Calculated properties

Compound	Space group	System	Theory	Result
rhombohedral Bi5Sb3	R3m	-	r2SCAN+D4	average volume per atom 34.2 Å³ per atom
orthorhombic In2AlN3	Imm2	-	SevenNet-l3i5+D3(BJ) (machine-learned potential)	wavenumber of the lowest-lying optical phonon at the Brillouin zone centre (negative if imaginary) 106.2 1/cm
tetragonal NbMoC2	P4/mmm	-	LDA	density of electronic states g(E) within roughly 0.2 eV on either side of the Fermi level 0.465 states/eV per atom; avg. Fermi velocity v_F 6.652 10⁵ m/s
orthorhombic YSc2In2N5	Imm2	(001) in-plane biaxial strain of +2%, no out-of-plane cell relaxation	HSE06	theoretical smallest valence-to-conduction band gap at the same k-point 2.116 eV
tetragonal SmLa	P4/mmm	-	PBEsol	formation energy per atom 0.03 eV atom⁻¹
Eu2CuO4	I4/mmm	-	PW91	density of electronic states g(E) within roughly 0.2 eV on either side of the Fermi level 1.026 states/eV per atom; spin polarization near the Fermi level 91.16 %; maximum local spin moment 6.081 Bohr magnetons
tetragonal Ba2ZrTiO6	P4/mmm	-0.8% biaxial strain parallel to (100)	PBE	theoretical smallest valence-to-conduction band gap at the same k-point 2.411 eV
rhombohedral MoReS4	R3m	-	LDA	density of electronic states g(E) within roughly 0.2 eV on either side of the Fermi level 0.644 states/eV per atom